Computed values

With vdW-DF3-opt2, we obtain for NaLuS2 (space group R-3m) a formation energy of -1.92 eV per atom.